| crystal | symmetry | theory | remark | mixing energy relative to V2O5 and Nb2O5 in the Pmmn structure [meV per atom] |
|---|---|---|---|---|
| V3NbO10 | Pm, #6 | r²SCAN+D3(BJ) | doubtful: the cell and its end members may not have kept one structure | 16.84 |